Compound  Space group  Case  Functional  Result  measured
rocksalt SrS  Fm-3m  shear strain of +1.5% between the [001] and [110] directions  GLLB-SC  calculated Eg^dir 5.221 eV  unstrained SrS (NaCl structure, Fm-3m): smallest direct gap = 4.83 eV (2 K, at X)
α-NiS  P63/mmc  -  GGA-PBEsol  compression modulus 160 GPa  bulk modulus = 156 GPa (NiAs type, diamond-anvil powder XRD)